Calculated properties

Task: estimate the DFT-PBEsol result for Ge2HfN4 (Cc) (+1.5% biaxial strain in the (100) plane).
Answer: cell parameter a 6.395 Å, unit-cell parameter b 10.05 Å, c-axis length 5.936 Å, mass per unit volume 7.546 g/cm3, ⟨d_NN⟩ 1.865 Å and minimum first-shell coordination distance d_min of N 1.793 Å

Task: estimate the DFT-PBE result for Sr2Ni2Si3 (Cmcm, #63).
Answer: cell parameter a 4.473 Å, unit-cell parameter b 17.65 Å and c-axis length 6.762 Å